Within r²SCAN+rVV10, a t-HfO2 (101) slab in vacuum (P42/nmc, 6 cation layers) (indexed on a 3.6 × 3.6 × 5.2 Å cell, with 2 H2O taken up on each face, doped with 2 Al for Hf and 1 O vacancy per 45 Å² cell, dopants in the outermost cation layer at the face with the lower vacuum level before doping) (remark: not checked against measurements; includes the doped film's leaving its phase; sensitive to the arrangement of H) is found to have a vacuum-level step of the doped film minus that of the undoped film (each as the originally higher-level face minus the other) of 1.90 eV. a free-standing (101) film of 6 cation layers cut from tetragonal (P42/nmc) HfO2 (indexed on a 3.6 × 3.6 × 5.2 Å cell, with 2 H2O taken up on each face, doped with 1 La for Hf and 1 interstitial H per 45 Å² cell, dopants in the outermost cation layer at the face with the lower vacuum level before doping) was studied in PBEsol on r²SCAN+rVV10 geometries (remark: not checked against measurements; includes the doped film's leaving its phase; sensitive to the arrangement of H), where its vacuum-level step of the doped film minus that of the undoped film (each as the originally higher-level face minus the other) equals 2.29 eV. a Pca2_1 Hf0.5Zr0.5O2 (100) slab in vacuum (6 cation layers) (polar axis c, Hf and Zr in alternate planes, 1×2 cell, bare, doped with 2 Sc for Hf and 1 O vacancy per 51 Å² cell, dopants in the middle layers) was studied in PBEsol on r²SCAN+rVV10 geometries (remark: not checked against measurements; the doped film is only metastable; includes a rearrangement of a face; its sign can depend on which middle layer the dopants took), where its vacuum-level step of the doped film minus that of the undoped film (each as the originally higher-level face minus the other) equals -0.22 eV. Within PBEsol on r²SCAN+rVV10 geometries, an unsupported 6-cation-layer Hf0.5Zr0.5O2 (-111) slab cleaved from the monoclinic P21/c phase (Hf and Zr in alternate planes, with 2 H2O taken up on each face, doped with 1 La for Hf and 1 interstitial H per 44 Å² cell, dopants in the second cation layer at the face with the higher vacuum level before doping) (remark: not checked against measurements; sensitive to the arrangement of H) is found to have a vacuum-level step of the doped film minus that of the undoped film (each as the originally higher-level face minus the other) of 0.23 eV. Within r²SCAN on r²SCAN+rVV10 geometries, a Pca2_1 HfO2 (111) slab in vacuum (6 cation layers) (polar axis c, with 1 × (OH⁻ added on the positive face and H⁺ added on the negative face), doped with 2 N for O and 1 O vacancy per 45 Å² cell, dopants in the outermost cation layer at the polarization's positive face) (remark: not checked against measurements; includes a lasting rearrangement of the host; sensitive to the arrangement of H) is found to have a change in vacuum-level offset upon doping (positive-polarization face minus negative-polarization face) of 0.04 eV. Within PBEsol on r²SCAN+rVV10 geometries, a free-standing (001) film of 6 cation layers cut from monoclinic (P21/c) Hf0.5Zr0.5O2 (Hf and Zr in alternate planes, 2×1 cell, bare, doped with 1 Mg for Hf and 1 O vacancy per 53 Å² cell, dopants in the middle layers) (remark: not checked against measurements; its sign can depend on which middle layer the dopants took) is found to have a vacuum-level step of the doped film minus that of the undoped film (each as the originally higher-level face minus the other) of 0.27 eV.